DFT results

Calculations on an In atom (with a share of the trapped electrons; neighbours O at 2.13, 2.20, 2.25 and 2.26 Å; nearest metal In at 2.97 Å; 1.69 Å from the defect) at an O vacancy (charge 0; the missing O was bonded to 2 In and 1 Zn; nearest metals In at 1.7 Å, Zn at 1.7 Å, In at 1.8 Å, Zn at 3.4 Å and Zn at 3.5 Å) in amorphous In-Zn oxide (In:Zn = 1:1) with r²SCAN (remark: such values missed their lab check, which had only other elements; a learned potential made the glass) yield a quadrupole coupling C_Q of ¹¹⁵In of -178 MHz and a field-gradient asymmetry η of 0.39.
With r²SCAN+rVV10 with HSE06 band edges, we obtain for Cl replacing P in ordered InAs0.25P0.75 in P-43m (chemically ordered alloy) a transition level above valence band (+2/0) of 0.98 eV and a transition level below conduction band (+2/0) of 0.17 eV.
With LAK + Boltzmann transport with a constant mean free path, we obtain for Zr4Al3 in P6/mmm (geometry optimized at the r²SCAN level) (remark: not checked against measurements) a transverse orbital magnetoresistance Δρ/ρ (averaged over three axes, with field times mean free path at 100 T nm) of 1.9 %, a transverse orbital magnetoresistance Δρ/ρ (averaged over three axes, with field times mean free path at 1000 T nm) of 59 %, a longitudinal orbital magnetoresistance Δρ/ρ (averaged over three axes, with field times mean free path at 100 T nm) of 0.53 % and a longitudinal orbital magnetoresistance Δρ/ρ (averaged over three axes, with field times mean free path at 1000 T nm) of 13 %.
With ωB97X-D3(BJ), we obtain for gaseous SO2(OH)⁺ (singlet, cation of: hydroxodioxosulfur) a shortest S-O distance (center to ligand) of 1.393 Å, a longest S-O distance (center to ligand) of 1.513 Å, a smallest O-S-O angle of 112 degrees and a largest O-S-O angle of 132 degrees.